An In atom (neighbours O at 2.09, 2.12, 2.13, 2.18, 2.18 and 2.26 Å; nearest metal Ga at 2.89 Å; 6.94 Å from the defect) at an O vacancy holding one H (charge 0; as H on metal; the missing O was bonded to 2 In and 2 Zn; nearest metals Zn at 1.9 Å, In at 2.1 Å, In at 2.3 Å, Zn at 2.4 Å and Ga at 2.7 Å) in amorphous multicomponent oxide with In, Ga and Zn cations in a mole ratio of 2:1:2 was studied in HSE06 on r²SCAN geometries (remark: not checked against measurements; a learned potential made the glass; it may ionize in a larger cell; this method's Ga and In couplings were 30 to 70% too small in two measured radicals; the isotropic part lacks core polarization; this form is never the stable one in HSE06), where its isotropic part of the ¹¹⁵In hyperfine tensor equals 50.3 MHz, its smallest-magnitude eigenvalue of the In-115 hyperfine matrix equals 49.8 MHz, its ¹¹⁵In hyperfine coupling tensor principal component (intermediate in magnitude) equals 50.0 MHz and its largest-magnitude eigenvalue of the In-115 hyperfine matrix equals 51.3 MHz.

Within DFT-r2SCAN, an In atom (neighbours O at 1.98, 2.05, 2.11 and 2.20 Å; nearest metal Zn at 3.26 Å; 2.74 Å from the defect) at interstitial H (charge 0; as H on metal; nearest metals Zn at 1.8 Å, In at 2.7 Å, In at 3.0 Å, Zn at 3.4 Å and Zn at 3.5 Å) in low-density a-InGaZnO4 (ρ = 5.24 g/cm³) (remark: a learned potential made the glass; this method's Ga and In couplings were 30 to 70% too small in two measured radicals; the isotropic part lacks core polarization; this form is never the stable one in HSE06) is found to have an isotropic part of the ¹¹⁵In hyperfine tensor of -68.1 MHz, a smallest-magnitude eigenvalue of the In-115 hyperfine matrix of -66.7 MHz, a ¹¹⁵In hyperfine coupling tensor principal component (intermediate in magnitude) of -67.4 MHz and a largest-magnitude eigenvalue of the In-115 hyperfine matrix of -70.2 MHz.

Within DFT-r2SCAN, an In atom (neighbours O at 2.08, 2.10, 2.17, 2.17 and 2.25 Å; nearest metal In at 2.98 Å; 2.09 Å from the defect) at an O vacancy (charge +1; the missing O was bonded to 2 In and 1 Ga; nearest metals In at 1.9 Å, In at 2.1 Å, Ga at 2.3 Å, In at 3.3 Å and In at 3.7 Å) in amorphous multicomponent oxide with In, Ga and Zn cations in a mole ratio of 3:1:2 (remark: not checked against measurements; a learned potential made the glass; it may ionize in a larger cell; this method's Ga and In couplings were 30 to 70% too small in two measured radicals; the isotropic part lacks core polarization; this form is never the stable one in HSE06) is found to have an isotropic part of the ¹¹⁵In hyperfine tensor of 962 MHz, a smallest-magnitude eigenvalue of the In-115 hyperfine matrix of 914 MHz, a ¹¹⁵In hyperfine coupling tensor principal component (intermediate in magnitude) of 918 MHz and a largest-magnitude eigenvalue of the In-115 hyperfine matrix of 1054 MHz.

Within HSE06 on r²SCAN geometries, an In atom (neighbours O at 2.09, 2.16, 2.19 and 2.32 Å; nearest metal Zn at 3.16 Å; 2.14 Å from the defect) with the most spin in its sphere at an O vacancy (charge +1; the missing O was bonded to 1 In and 3 Zn; nearest metals In at 2.1 Å, Zn at 2.2 Å, Zn at 2.5 Å, Zn at 2.7 Å and Zn at 3.3 Å) in amorphous multicomponent oxide with In, Ga and Zn cations in a mole ratio of 3:1:1 (remark: not checked against measurements; a learned potential made the glass; it may ionize in a larger cell; this method's Ga and In couplings were 30 to 70% too small in two measured radicals; the isotropic part lacks core polarization; this form is never the stable one in HSE06) is found to have an isotropic part of the ¹¹⁵In hyperfine tensor of 4310 MHz, a smallest-magnitude eigenvalue of the In-115 hyperfine matrix of 4255 MHz, a ¹¹⁵In hyperfine coupling tensor principal component (intermediate in magnitude) of 4261 MHz and a largest-magnitude eigenvalue of the In-115 hyperfine matrix of 4414 MHz.

An In atom (neighbours O at 2.02, 2.07 and 2.16 Å; nearest metal In at 3.12 Å; 2.83 Å from the defect) with the most spin in its sphere at interstitial H (charge 0; as a hydroxyl; nearest metals Ga at 2.4 Å, Ga at 2.6 Å, In at 2.7 Å, In at 2.8 Å and Ga at 2.8 Å) in non-crystalline In-Ga oxide of metal composition In:Ga = 1:1 was studied in HSE06 on r²SCAN geometries (remark: not checked against measurements; a learned potential made the glass; this method's Ga and In couplings were 30 to 70% too small in two measured radicals; the isotropic part lacks core polarization; this form is never the stable one in HSE06), where its isotropic part of the ¹¹⁵In hyperfine tensor equals 4841 MHz, its smallest-magnitude eigenvalue of the In-115 hyperfine matrix equals 4721 MHz, its ¹¹⁵In hyperfine coupling tensor principal component (intermediate in magnitude) equals 4724 MHz and its largest-magnitude eigenvalue of the In-115 hyperfine matrix equals 5079 MHz.

An In atom (neighbours O at 2.05, 2.13, 2.13, 2.28 and 2.28 Å; nearest metal In at 3.21 Å; 5.41 Å from the defect) at an O vacancy (charge +1; the missing O was bonded to 3 In; nearest metals In at 1.9 Å, In at 2.0 Å, In at 2.9 Å, In at 3.6 Å and In at 3.7 Å) in amorphous form of In2O3 was studied in HSE06 on r²SCAN geometries (remark: not checked against measurements; a learned potential made the glass; it may ionize in a larger cell; this method's Ga and In couplings were 30 to 70% too small in two measured radicals; the isotropic part lacks core polarization; this form is never the stable one in HSE06), where its isotropic part of the ¹¹⁵In hyperfine tensor equals 73.5 MHz, its smallest-magnitude eigenvalue of the In-115 hyperfine matrix equals 72.3 MHz, its ¹¹⁵In hyperfine coupling tensor principal component (intermediate in magnitude) equals 72.4 MHz and its largest-magnitude eigenvalue of the In-115 hyperfine matrix equals 75.8 MHz.

An In atom (neighbours O at 2.06, 2.10, 2.10, 2.12 and 2.27 Å; nearest metal Zn at 2.99 Å; 5.24 Å from the defect) at an O vacancy (charge +1; the missing O was bonded to 2 Ga and 1 Zn; nearest metals Ga at 1.8 Å, Zn at 2.1 Å, Ga at 2.2 Å, Zn at 2.8 Å and Ga at 3.2 Å) in amorphous multicomponent oxide with In, Ga and Zn cations in a mole ratio of 2:3:1 was studied in LAK on r²SCAN geometries (remark: not checked against measurements; a learned potential made the glass; it may ionize in a larger cell; the isotropic part lacks core polarization; this form is never the stable one in HSE06), where its isotropic part of the ¹¹⁵In hyperfine tensor equals 142 MHz, its smallest-magnitude eigenvalue of the In-115 hyperfine matrix equals 138 MHz, its ¹¹⁵In hyperfine coupling tensor principal component (intermediate in magnitude) equals 138 MHz and its largest-magnitude eigenvalue of the In-115 hyperfine matrix equals 152 MHz.

Within LAK on r²SCAN geometries, an In atom (neighbours O at 2.07, 2.10, 2.13, 2.17, 2.19 and 2.37 Å; nearest metal Ga at 3.09 Å; 5.01 Å from the defect) at an O vacancy (charge +1; the missing O was bonded to 3 In and 1 Ga; nearest metals In at 2.1 Å, In at 2.1 Å, Ga at 2.4 Å, In at 2.6 Å and In at 3.6 Å) in amorphous In-Ga oxide (In:Ga = 3:1) (remark: not checked against measurements; a learned potential made the glass; it may ionize in a larger cell; the isotropic part lacks core polarization; this form is never the stable one in HSE06) is found to have an isotropic part of the ¹¹⁵In hyperfine tensor of 99.0 MHz, a smallest-magnitude eigenvalue of the In-115 hyperfine matrix of 95.0 MHz, a ¹¹⁵In hyperfine coupling tensor principal component (intermediate in magnitude) of 95.0 MHz and a largest-magnitude eigenvalue of the In-115 hyperfine matrix of 106 MHz.

Within DFT-r2SCAN, an In atom (neighbours O at 2.11, 2.13, 2.14, 2.15 and 2.24 Å; nearest metal Zn at 3.23 Å; 5.23 Å from the defect) at an O vacancy (charge +1; the missing O was bonded to 2 Ga and 2 Zn; nearest metals Ga at 1.9 Å, Zn at 2.4 Å, Zn at 2.4 Å, Ga at 2.7 Å and Ga at 3.5 Å) in amorphous multicomponent oxide with In, Ga and Zn cations in a mole ratio of 1:3:6 (remark: not checked against measurements; a learned potential made the glass; this method's Ga and In couplings were 30 to 70% too small in two measured radicals; the isotropic part lacks core polarization; this form is never the stable one in HSE06) is found to have an isotropic part of the ¹¹⁵In hyperfine tensor of 24.7 MHz, a smallest-magnitude eigenvalue of the In-115 hyperfine matrix of 23.9 MHz, a ¹¹⁵In hyperfine coupling tensor principal component (intermediate in magnitude) of 24.1 MHz and a largest-magnitude eigenvalue of the In-115 hyperfine matrix of 26.2 MHz.

An In atom (neighbours O at 2.08, 2.13, 2.14 and 2.19 Å; nearest metal Zn at 3.09 Å; 1.88 Å from the defect) at an O vacancy (charge +1; the missing O was bonded to 4 In; nearest metals In at 1.9 Å, In at 2.1 Å, In at 2.5 Å, Zn at 2.9 Å and In at 2.9 Å) in non-crystalline In-Zn oxide of metal composition In:Zn = 1:2 was studied in DFT-r2SCAN (remark: not checked against measurements; a learned potential made the glass; it may ionize in a larger cell; this method's Ga and In couplings were 30 to 70% too small in two measured radicals; the isotropic part lacks core polarization; this form is never the stable one in HSE06), where its isotropic part of the ¹¹⁵In hyperfine tensor equals 937 MHz, its smallest-magnitude eigenvalue of the In-115 hyperfine matrix equals 905 MHz, its ¹¹⁵In hyperfine coupling tensor principal component (intermediate in magnitude) equals 913 MHz and its largest-magnitude eigenvalue of the In-115 hyperfine matrix equals 993 MHz.

An In atom (neighbours O at 2.14, 2.18, 2.27, 2.28, 2.31 and 2.33 Å; nearest metal In at 3.15 Å; 4.12 Å from the defect) at an O vacancy (charge +1; the missing O was bonded to 4 In; nearest metals In at 2.0 Å, In at 2.0 Å, In at 2.3 Å, In at 3.6 Å and In at 3.7 Å) in amorphous multicomponent oxide with In, Ga and Zn cations in a mole ratio of 5:1:3 was studied in LAK on r²SCAN geometries (remark: not checked against measurements; a learned potential made the glass; it may ionize in a larger cell; the isotropic part lacks core polarization; this form is never the stable one in HSE06), where its isotropic part of the ¹¹⁵In hyperfine tensor equals 89.0 MHz, its smallest-magnitude eigenvalue of the In-115 hyperfine matrix equals 88.0 MHz, its ¹¹⁵In hyperfine coupling tensor principal component (intermediate in magnitude) equals 89.0 MHz and its largest-magnitude eigenvalue of the In-115 hyperfine matrix equals 90.0 MHz.

Within HSE06 on r²SCAN geometries, an In atom (neighbours O at 2.10, 2.10, 2.12, 2.21 and 2.27 Å; nearest metal Zn at 3.26 Å; 2.6 Å from the defect) at an O vacancy (charge +1; the missing O was bonded to 2 In and 2 Zn; nearest metals In at 1.8 Å, Zn at 2.3 Å, In at 2.6 Å, Zn at 3.2 Å and Zn at 3.3 Å) in amorphous In-Zn oxide (In:Zn = 1:3) (remark: not checked against measurements; a learned potential made the glass; it may ionize in a larger cell; this method's Ga and In couplings were 30 to 70% too small in two measured radicals; the isotropic part lacks core polarization; this form is never the stable one in HSE06) is found to have an isotropic part of the ¹¹⁵In hyperfine tensor of 97.0 MHz, a smallest-magnitude eigenvalue of the In-115 hyperfine matrix of 90.0 MHz, a ¹¹⁵In hyperfine coupling tensor principal component (intermediate in magnitude) of 91.0 MHz and a largest-magnitude eigenvalue of the In-115 hyperfine matrix of 111 MHz.